DFT results

According to r2SCAN, rhombohedral SbB<sub>3</sub>S<sub>6</sub> (space group R3) has a magnetic moment of 0.00 μB/atom.
At the r2SCAN level, hexagonal NiHf<sub>6</sub>As<sub>2</sub> (space group P-62m) shows a magnetic moment of 0.00 μB/atom.